Calculated properties

With PBEsol, we obtain for VGe2Sb [R3m] a calculated band gap of 0.00 eV.